Calculated properties

TaNb₂TiC₄ (space group No. 156) by hybrid DFT (HSE06) → calculated energy gap 0.00 eV
YSc₂InP (space group No. 123) by DFT-LDA → V/N 23.7 Å³/atom
Ga₄BAs₅ (space group No. 119), +1% uniaxial strain along [100] by hybrid DFT (HSE06) → calculated energy gap 1.13 eV
Mg3BN3 (space group P4/mmm), +1.6% biaxial strain in the (001) plane by optB88-vdW (remark: doubtful: the gap is so narrow that the bands may be crossed or inverted) → calculated energy gap 0.07 eV
CaCoMnGe₂ (space group No. 119), +0.5% biaxial strain in the (001) plane by PET-OMat-S (machine-learned potential) → minimum optical phonon frequency ω_min at the Γ point (imaginary modes negative) 106.1 cm-1
MgAg6Al (space group P4/mmm) by DFT (r2SCAN) → bulk resistivity at room temperature 5.8 micro-ohm cm
Ca₃AsBr₃ (space group No. 221) by DD-r2SCANH → calculated direct gap Eg,dir 3.133 eV
ReNiB₂ (space group No. 38) by HSEsol → K0 353 GPa